| Formula | Symmetry | System | Theory | Remark | Maximum atom-resolved spin moment [Bohr magnetons] |
|---|---|---|---|---|---|
| trigonal Ni1 O6 Ru1 Sr1 | P312 | (11-20) surface plane, film thickness 5.0 Å | DFT (r2SCAN) | doubtful | 1.956 |
| tetragonal As1 Ni1 O4 | I4<sub>1</sub>md | (110) surface plane, film thickness 13.2 Å | DFT-PBEsol | - | 0.793 |
| cubic ordered Ni<sub>2</sub>Sn<sub>0.5</sub>Si<sub>0.5</sub>O<sub>4</sub> | F-43m | - | DFT (LDA) | - | 1.544 |
| Ni3 Ta1 | - | film, in (0001) orientation,, ~13 Å thick, outermost Ni replaced by Fe | hybrid DFT (HSE06) | - | 2.765 |
| monoclinic Fe1 Hg1 O1 | C2/m | (100) surface plane, film thickness 4.3 Å | hybrid DFT (HSE06) | - | 3.302 |
| CuTa2O6 | P-1 | (100) surface, 7.3 Å film | hybrid DFT (HSE06) | not the ground state | 0.769 |
| Ta2SnO6 | C2/c | Cr substituting for Ta, 1 in 8 | DFT-PBEsol | doubtful: differences from other cells or methods may come from unequal k-meshes, smearings or other settings | 0.895 |
| MoInO4 | Cmmm | (010) surface, 13.6 Å film | hybrid DFT (HSE06) | - | 0.631 |
| orthorhombic Ca1 Co1 O2 | Cmmm | - | SCAN+rVV10 | - | 2.680 |
| PaCl4 | I41/amd | (001) surface, 9.4 Å film | DFT (r2SCAN) | - | 0.965 |
| trigonal Al2 Fe1 La3 O9 | P-3m1 | - | MS-PBEl | - | 0.958 |
| triclinic F2 Mg1 Mn2 O8 P2 | P-1 | - | DFT (r2SCAN) | - | 3.482 |
| monoclinic K<sub>2</sub>IrBr<sub>6</sub> (potassium hexabromoiridate(IV)) | C2/m | neutral point defect Br<sub>Ir</sub>, 36-atom supercell | hybrid DFT (HSE06) | - | 0.624 |
| monoclinic F6 Mn2 Sr1 | C2/m | (010) surface plane, film thickness 6.1 Å | hybrid DFT (HSE06) | not the ground state | 4.465 |
| cubic Cr1 H6 Rb3 | Fm-3m | (110) surface plane, film thickness 6.2 Å | DFT (r2SCAN) | - | 2.332 |
| monoclinic F5 Sr1 Ti1 | C2/c | - | DFT (r2SCAN) | - | 0.759 |
| monoclinic Sn<sub>3</sub>F<sub>8</sub> (tritin octafluoride) | P2<sub>1</sub>/c | point defect As<sub>Sn</sub> (6-fold site), 1/12 substitution | hybrid DFT (HSE06) | doubtful: differences from other cells or methods may come from unequal k-meshes, smearings or other settings | 0.454 |
| monoclinic Cr1 O5 P1 | Cc | - | PBEsol+U | - | 1.211 |
| FrRbMnF6 | F-43m | (110) surface, 6.3 Å film | r²SCAN+rVV10 | - | 2.558 |
| wurtzite ZnO | P63mc | Mo substituting for Zn, 1 in 18 | DFT (r2SCAN) | doubtful: the result may have an error that comes from the set-up or the analysis | 1.212 |
| trigonal Br6 Li2 Re1 | P-31m | atomically thin sheet, number of layers: 1 | DFT-PBEsol | not the ground state | 2.544 |
| rhombohedral NiPSe<sub>3</sub> (nickel phosphorus triselenide) | R-3 | atomically thin sheet, number of layers: 1 | TM | not the ground state | 1.301 |
| triclinic F3 In1 Mn1 | P-1 | - | r²SCAN+rVV10 | not the ground state | 4.351 |
| monoclinic Pt2 S3 Se3 V1 | Cm | atomically thin sheet, number of layers: 1 | DFT (LDA) | doubtful: the smearing may have much effect on the result | 0.947 |